{"compound": "rutile tin(IV) oxide", "space_group": "P42/mnm, #136", "system": "Sn-site Ca (Ca_{Sn}), charge -1, spin 1/2, about Cs symmetry, nucleus: Sn with 6 O at 1.96 to 2.14 Å, 2.14 Å from the atom with the most spin", "method": "r2SCAN on HSE06 geometries", "remark": "the isotropic part lacks core polarization", "isotropic ¹¹⁹Sn hyperfine coupling a [MHz]": 124, "axial ¹¹⁹Sn hyperfine coupling b (A∥ = a + 2b) [MHz]": 5.13}